compound; system; functional; remark; result
aqueous [VOF2(HF)(H2O)2]⁺; distorted octahedral, singlet; ωB97M-V/SMD//B3LYP-D4 with no outer waters; -; "highest occupied molecular orbital (HOMO) energy -13.140 eV; lowest unoccupied molecular orbital (LUMO) energy (state may be diffuse) -2.193 eV; ΔE_solv (continuum model) -386.9 kJ mol⁻¹; molecular dipole moment referenced to the center of mass 14.00 D"
amorphous oxide of In and Zn in the atomic ratio 1:5; "O atom (bonded to 1 In and 3 Zn; 3.23 Å from the defect) at an O vacancy (charge 0; the missing O was bonded to 1 In and 3 Zn; nearest metals Zn at 1.7 Å, Zn at 1.8 Å, Zn at 2.1 Å, In at 2.2 Å and Zn at 2.9 Å)"; LAK on r2SCAN geometries; "such values missed their lab check; a learned potential made the glass; it may ionize in a larger cell"; ¹⁷O quadrupole coupling C_Q (eQV_zz/h) -1.28 MHz